First-principles data

Within PW91, Cd2AgAuMg2 [P-6m2] (remark: doubtful: it includes the strain energy of another functional's geometry) is found to have a ΔEf of -0.2 eV per atom.

A sheet of WTe2 was studied in LDA, where its calculated lowest direct bandgap equals 1.091 eV.

Within r²SCAN+D3(BJ), a nanosheet of ScSbTe3 (180°-twisted bilayer, Te-on-Sb stacking) (remark: doubtful) is found to have an electron affinity χ of 3.4 eV.

Within PET-OMAD-S (machine-learned potential), ordered Ba0.5Sr0.5Al4 [P4/mmm] (superlattice with a 1 + 1 repeat) is found to have an atomic volume of 22 Å3/atom.

Within LDA, a nanosheet of ordered In0.5Ga0.5S (double layer, interlayer rotation 180°, S–S eclipsed across the interface) is found to have a calculated lowest direct bandgap of 1.430 eV.

Within PBEsol, SnIn3PdCuAu2 [Pmm2] (superlattice with a 3 + 3 repeat) is found to have a DOS near EF (about ±0.4 eV) of 0.364 states/eV per atom.

NiCoRu [P3m1] was studied in MACE-MPA-0 (machine-learned potential), where its G_VRH equals 124.5 GPa, its E_VRH equals 315.9 GPa, its elastic tensor component C11 equals 435.1 GPa, its elastic tensor component C12 equals 163.2 GPa, its elastic tensor component C13 equals 117.4 GPa and its elastic tensor component C33 equals 394.6 GPa.

Within PET-OMat-S (machine-learned potential), Sn2Pd2Ni2AuAg [P3m1] (superlattice with a 1 + 1 repeat) is found to have an atomic volume of 19 Å3/atom.

Within PBE+D3(BJ), WNbSe2S2 [P3m1] (superlattice with a 4 + 4 repeat) is found to have a calculated electronic band gap of 0.0 eV.

A sheet of YCl was studied in PBE+D3(BJ), where its DOS near EF (about ±0.2 eV) equals 1.588 states/eV per atom.

Within r²SCAN+rVV10, GaInPAs [P-4m2] (superlattice with a 2 + 2 repeat) is found to have a hole effective mass mh* harmonically averaged over directions of 0.143 m_e.

Within LDA, a nanosheet of lead chloride (bilayer, 0° twist, Cl atop Pb) is found to have a calculated lowest direct bandgap of 3.061 eV.